Na2Al2As3 (P21/c), +2.4% biaxial strain in the (010) plane | DFT-HSE06 | computed smallest direct gap 1.890 eV | energy relative to the unstrained cell 6.034 meV/atom | mean in-plane stress, positive in tension 1.660 GPa
β-Li3N (P63/mmc), +4.5% shear strain between [11-20] and [1-100] | HLE16 | computed smallest direct gap 3.055 eV
beta-Ga2Se3 (Cc), -0.5% uniaxial strain along [010] | GLLB-SC | computed smallest direct gap 2.247 eV [experiment: unstrained Ga2Se3 (β, Cc): band gap = 1.98 eV (300 K, electrical)]
Ga₂Al₄P₃As₃ (P3m1, #156) | r2SCANh | computed smallest direct gap 2.378 eV